{"compound": "AgCl3Mg", "space_group": "P-31m", "method": "r²SCAN", "mean atomic volume [Å3/atom]": 23.0}